First-principles data

ruthenium aluminide (Pm-3m), randomly located aluminum vacancy defects (V_Al), 11.8 per 100 lattice sites, or 24% of the Al sites, begun with parallel moments by r²SCAN on PBEsol geometries (remark: this functional tends to overestimate metals' moments; relaxed without spin) -> DOS at EF 0.78 states/(eV atom)